Calculated properties

Q: What does HSE12s give for the (110) surface of pyrite-type PbO2 in Pa-3 (5.7 Å film)?
A: The ionization potential (IP) is 7.63 eV.